Task: estimate the HSE06 on r2SCAN geometries result for an In atom (bonded to 5 O; 3.19 Å from the defect) at interstitial H (charge +1; as a hydroxyl; nearest metals Ga at 2.4 Å, In at 2.7 Å, Ga at 2.8 Å, Ga at 3.0 Å and In at 3.2 Å) in amorphous In-Ga oxide (In:Ga = 2:1) (remark: such values missed their lab check, which had only other elements; a learned potential made the glass).
Answer: quadrupole coupling C_Q of ¹¹⁵In -220 MHz

Q: What does LAK on r2SCAN geometries give for an In atom (bonded to 5 O; 2.47 Å from the defect) at an O vacancy holding two H (charge +2; as one H on metal and a hydroxyl; the missing O was bonded to 2 In and 2 Zn; nearest metals In at 2.0 Å, Zn at 2.2 Å, In at 2.4 Å, Zn at 2.7 Å and Zn at 3.1 Å) in amorphous multicomponent oxide with In, Ga and Zn cations in a mole ratio of 3:1:1 (remark: such values missed their lab check, which had only other elements; a learned potential made the glass)?
A: The quadrupole coupling C_Q of ¹¹⁵In is -116 MHz.

Task: estimate the HSE06 on r2SCAN geometries result for an In atom (bonded to 6 O; 3.91 Å from the defect) at an O vacancy holding one H (charge +1; as H on metal; the missing O was bonded to 3 In and 1 Ga; nearest metals Ga at 1.8 Å, In at 2.4 Å, In at 2.5 Å, In at 2.5 Å and Ga at 3.6 Å) in amorphous multicomponent oxide with In, Ga and Zn cations in a mole ratio of 2:1:2 (remark: such values missed their lab check, which had only other elements; a learned potential made the glass).
Answer: quadrupole coupling C_Q of ¹¹⁵In -137 MHz

Q: What does LAK on r2SCAN geometries give for an In atom (bonded to 6 O; 2.78 Å from the defect) at interstitial H (charge +1; as a hydroxyl; nearest metals Zn at 2.2 Å, In at 2.6 Å, Ga at 2.7 Å, In at 2.8 Å and Ga at 2.9 Å) in a-InGaZnO4 (remark: such values missed their lab check, which had only other elements; a learned potential made the glass)?
A: The quadrupole coupling C_Q of ¹¹⁵In is 106 MHz.